Computed values

* CsVS2(001) surface (#15), 10.3-Å-thick slab: PBEsol specific surface energy 0.7 J/m²
* MgCu2Zn4(0001) surface (#166), 12.4-Å-thick slab: r2SCAN+D3(BJ)-ATM specific surface energy 1.4 J/m²